Computed values

formula	space group	method	atomic volume [A^3/atom]
CsO₃Br	R3m	PBEsol	20